DFT results

We ran r2SCAN+rVV10//rev-vdW-DF2 on the decomposition of adsorbed HCl to Cl and H adatoms on Si-terminated tetragonal-phase WSi2(112) already carrying 7.2 N adatoms per square nanometer (1.24 nm² cell) (remark: the same calculation in rev-vdW-DF2 missed its lab check on clean surfaces' barriers; the surface itself rearranges; the saddle has no imaginary mode on a rigid slab) and found that its reverse barrier height, Eb,rev, from products at infinite separation on the surface is 2.18 eV.